Q: What does DFT-LDA give for a 2D form of WSeTe (remark: doubtful)?
A: The ionization potential is 5.56 eV.

Q: What does HSE06@PBE give for a 2D form of PtSSe (remark: doubtful)?
A: The ionization potential is 6.86 eV.

Task: estimate the DFT-LDA result for a 2D form of GaSe (uniaxial strain of +1.5% parallel to the shortest primitive vector).
Answer: ionization potential 6.01 eV

Task: estimate the r2SCAN meta-GGA result for a sheet of W2Mo2Se3STe4 (remark: doubtful).
Answer: ionization potential 5.73 eV

Q: What does revTPSS give for a sheet of HfTiS2Se2 (-1.6% biaxial strain in its plane)?
A: The ionization potential is 5.50 eV.

Q: What does WC give for a 2D form of SnS<sub>2</sub> (uniaxial strain of -1.6% parallel to the shortest primitive vector)?
A: The ionization potential is 6.66 eV.

Task: estimate the HSE06@PBE result for an atomically thin sheet of GeBiSbTe4 (+1% biaxial strain in its plane) (remark: doubtful: the k-points may have missed a band edge, or a crossing of bands).
Answer: ionization potential 5.55 eV

Task: estimate the DFT-LDA result for a 2D form of MoO<sub>3</sub>.
Answer: ionization potential 8.76 eV

Task: estimate the DFT-LDA result for a 2D form of GeBi<sub>2</sub>STe<sub>3</sub> (remark: doubtful).
Answer: ionization potential 5.49 eV

Q: What does WC give for a 2D form of CaH<sub>4</sub>ZnO<sub>4</sub> (biaxially strained in plane by +1%)?
A: The ionization potential is 4.41 eV.

Task: estimate the r2SCAN meta-GGA result for a sheet of WMoS4 (+4% biaxial strain in its plane).
Answer: ionization potential 5.77 eV

Q: What does r2SCAN meta-GGA give for a sheet of NbSeI2 (+2.4% biaxial strain in its plane)?
A: The ionization potential is 5.39 eV.

Task: estimate the DFT (PBE) result for a 2D form of ordered WSe<sub>0.5</sub>Te<sub>1.5</sub> (uniaxial strain ε<sub>yy</sub> = +1.5%, y in-plane and ⊥ shortest lattice vector) (remark: doubtful).
Answer: ionization potential 4.65 eV

Q: What does PBE0@PBE give for a sheet of Ga2TeSe (remark: doubtful)?
A: The ionization potential is 5.90 eV.

Q: What does HSE06 hybrid DFT give for a sheet of WSe2?
A: The ionization potential is 5.49 eV.

Q: What does DFT (PBE) give for a 2D form of ordered InSe<sub>0.75</sub>S<sub>0.25</sub> (biaxially strained in plane by +4%) (remark: doubtful)?
A: The ionization potential is 5.80 eV.

Task: estimate the DFT (PBE) result for a 2D form of ordered MgI<sub>1.25</sub>Br<sub>0.75</sub>.
Answer: ionization potential 6.52 eV

Q: What does r2SCAN meta-GGA give for a 2D form of ordered SnSe<sub>0.5</sub>S<sub>1.5</sub> (biaxially strained in plane by +3%)?
A: The ionization potential is 7.04 eV.

Task: estimate the r²SCAN+D3(BJ) result for a 2D form of BP.
Answer: ionization potential 5.25 eV

Q: What does DFT (PBE) give for a 2D form of InGe<sub>2</sub>SbS<sub>5</sub> (remark: doubtful)?
A: The ionization potential is 5.53 eV.

Task: estimate the SCAN result for a 2D form of WTe<sub>2</sub> (biaxially strained in plane by +0.75%).
Answer: ionization potential 4.86 eV

Task: estimate the DFT (PBEsol) result for a sheet of SnCdSeTe (remark: doubtful).
Answer: ionization potential 4.61 eV

Task: estimate the DFT (PBEsol) result for a 2D form of ZnBi<sub>2</sub>S<sub>4</sub>.
Answer: ionization potential 6.02 eV

Q: What does PBE+D3(BJ) give for a 2D form of ordered In<sub>0.5</sub>Ga<sub>0.5</sub>S (using the InGaSe<sub>2</sub> cell parameters) (remark: doubtful)?
A: The ionization potential is 6.35 eV.